Calculated properties

Task: estimate the PBE0@PBE result for CaAl2C2 [P-3m1, no. 164].
Answer: calculated minimum direct energy gap 3.534 eV

Task: estimate the DFT (LDA) result for Hf4Si3GeS4 [I-42m].
Answer: enthalpy of formation -1.32 eV atom⁻¹